According to r2SCAN+rVV10, the Pb5Bi3 (310) surface (space group I4/mcm, no. 140) has a WF of 3.92 eV. At the DFT-r2SCAN level, the Cu2ZrSn (21-30) surface (space group P6_3/mmc, no. 194) shows a WF of 4.64 eV. At the r2SCAN+rVV10 level, the antiperovskite La3InN (211) surface (space group Pm-3m, no. 221) shows a WF of 2.63 eV. According to DFT-r2SCAN, the Ca3Zn2Ge3 (130) surface (space group Cmcm, no. 63) has a WF of 3.55 eV. At the r2SCAN+rVV10 level, the MoB4 (110) surface (space group Immm, no. 71) shows a WF of 4.99 eV. According to DFT-r2SCAN, the Ti6PtBi (201) surface (space group Pm-3, no. 200) has a WF of 3.87 eV. At the r2SCAN+rVV10 level, the (100) surface of BaAgInSn2 (space group I4mm) shows a WF of 3.74 eV. At the DFT-r2SCAN level, the Ti3Ni4Si4 (015) surface (space group Immm, no. 71) (spin-restricted) shows a WF of 4.42 eV.